[r2SCAN meta-GGA] rhombohedral Fe3PtAl3Si in R3: largest atomic magnetic moment = 2.04 Bohr magnetons, saturation magnetization = 0.61 T, magnitude of the spin polarization at the Fermi level = 71 %, magnetic energy difference ΔE = E_other − E_FM (lowest-energy other order) = 11 meV per magnetic atom
[r2SCAN meta-GGA] cubic TiVN2 (100) surface in Fd-3m: WF = 3.02 eV